Calculated properties

compound & space group & case & functional & formation energy [eV] \\
\hline
Hf$_4$FeIr$_3$ & I4/mmm, No. 139 & neutral iron vacancy defect (VFe), Fe-rich regime & DFT (r2SCAN) & 0.35 \\
RbSn$_2$Cl$_5$ & I4/mcm, No. 140 & neutral chlorine vacancy defect (VCl), Cl-rich growth conditions, 16l position at fractional coordinates 0.17, 0.67, 0.37 & r²SCAN+rVV10 & 3.33 \\
Ba$_3$Sc(CO$_3$)F$_7$ & Cmcm, No. 63 & neutral barium vacancy defect (VBa), Ba-rich growth conditions, 4c site at fractional coordinates (0, 0.09, 0.25) & DFT (r2SCAN) & 11.39 \\
InVO$_4$-I & - & neutral vanadium vacancy defect (Va$_{V}$), under V-rich conditions, 4i site with fractional coordinates 0.27, 0, 0.91 & DFT (r2SCAN) & 12.01 \\